C vacancy near the interface of SiO2 on 4H-SiC(11-20), 2.2 Å into the 4H-SiC from interface 2, at a site bonded to 4 Si, Fermi level at the VBM of 4H-SiC, against graphite by DFT-r2SCAN (remark: one site in one model; not checked against measurements) -> formation energy, charge state -2 7.48 eV
2×1 reconstruction of the clean Ge(001) surface, reaction PH3(g) → PH2* + H* (dissociative adsorption; PH2 goes to the Ge atom and H to the Sn atom) at the two atoms of one dimer (bare Ge and bare Sn), 2.56 nm² cell by transition-state theory on rev-vdW-DF2//r²SCAN+rVV10 (remark: r2SCAN+rVV10 missed its lab check on barriers) -> log10 of the number of barrier crossings per second per free site from the gas at 1 Torr, 300 °C -0.2, log10 of the number of barrier crossings per second per free site from the gas at 1 Torr, 400 °C 0.1, log10 of the number of barrier crossings per second per free site from the gas at 1 Torr, 500 °C 0.4, lg(k/s⁻¹), adsorbed state → TS, at 300 °C 3.3, lg(k/s⁻¹), adsorbed state → TS, at 400 °C 4.6, lg(k/s⁻¹), adsorbed state → TS, at 500 °C 5.6